- orthorhombic ordered TiGe0.5Si1.5 (C222), +5.4% shear strain between [010] and [001]: PBEsol density of states within about 0.4 eV of the Fermi level 0.363 states/eV per atom, energy relative to the unstrained cell 10.43 meV/atom, shear stress 4.253 GPa
- Bi8Se3Te (P3m1): LDA density of states within about 0.4 eV of the Fermi level 0.489 states/eV per atom
- TiZr2Ta5Si4 (Cmm2), -3% uniaxial strain along [010]: PBEsol+SOC density of states within about 0.4 eV of the Fermi level 0.589 states/eV per atom
- HfZr2NbO8 (P2/m): rSCAN (remark: doubtful) density of states within about 0.4 eV of the Fermi level 0.334 states/eV per atom
- trigonal SnSi2CGe2 (P3m1), at 10 GPa: RPBE density of states within about 0.4 eV of the Fermi level 0.142 states/eV per atom
- tetragonal Ir5Sn7 (I4mm), -4.5% biaxial strain in the (001) plane: r²SCAN density of states within about 0.4 eV of the Fermi level 0.251 states/eV per atom, energy relative to the unstrained cell 93.58 meV/atom, mean in-plane stress, positive in tension -18.00 GPa
- trigonal Pt2HgSe3 (P-3m1): LAK density of states within about 0.4 eV of the Fermi level 0.165 states/eV per atom
- rhombohedral MoSn3S8 (R-3m), +2.4% biaxial strain in the (0001) plane, other dimensions held: r²SCAN density of states within about 0.4 eV of the Fermi level 0.453 states/eV per atom, energy relative to the unstrained cell 7.311 meV/atom, mean in-plane stress, positive in tension 2.034 GPa
- monoclinic CaHfPd7Hg3 (Pm), on the lattice of CaHfCu7Hg3: PBE density of states within about 0.4 eV of the Fermi level 0.377 states/eV per atom
- LiCuTi4S8 (F-43m), +2% uniaxial strain along [111]: GFN1-xTB (tight binding) density of states within about 0.4 eV of the Fermi level 0.925 states/eV per atom, energy relative to the unstrained cell 1.931 meV/atom, uniaxial stress, positive in tension 1.715 GPa
- monoclinic ordered W0.75Mo0.25Si2 (P2/m), +2.4% uniaxial strain along [001], other dimensions held: PBE density of states within about 0.4 eV of the Fermi level 0.137 states/eV per atom
- rhombohedral Nb3Mo3Co7 (R3m): LDA density of states within about 0.4 eV of the Fermi level 1.175 states/eV per atom